First-principles data

At the DFT-PBEsol level, IrSr3O6 in Fm-3m (lattice fixed to that of Ba3IrO6) shows an electronic density of states near the Fermi level (within about 0.2 eV) of 0.365 states/eV per atom, a spin polarisation near the Fermi level of 26.51 % and a largest atomic spin magnetic moment of 1.386 Bohr magnetons.

At the G0W0+BSE level, cubic perovskite potassium manganese trichloride ((111) in-plane biaxial strain of -3%) shows a binding energy of the first direct exciton of 1.132 eV, a first bright exciton energy EX of 5.664 eV and a n at 589 nm including e–h interaction of 1.722.

According to DFT-PBEsol, GaInBaO4 in Imma has a formation energy from the elements of -1.99 eV per atom.

According to EAM (force field), WFeNi6 in P4/mmm (at 10 GPa) has a cell volume per atom of 10.8 Å^3/atom.

According to MACE-MPA-0 (machine-learned potential), Ni3PtGe4 in Pm (+3% [010] uniaxial strain) has an energy relative to the unstrained structure of 2.739 meV/atom and an axial stress under uniaxial loading (tensile positive) of 2.131 GPa.

At the r2SCAN+D3(BJ) level, PN2Br5 in P1 shows a theoretical density of 3.062 g/cm3, a mean nearest-neighbour distance of 2.002 Å, a lattice parameter along the a axis of 5.875 Å, a unit-cell parameter b of 6.172 Å, a lattice constant c of 7.518 Å and an average Br-site bond length (first coordination sphere) of 2.327 Å.

At the evGW@r2SCAN level, GeH3BCl5NSi in P2_1/m (pressurized to 1 GPa) shows a calculated E_gap of 8.26 eV.

According to DFT-PBEsol, β-Pt3Nb (pressurized to 15 GPa) has an electronic density of states near the Fermi level (within about 0.4 eV) of 0.499 states/eV per atom.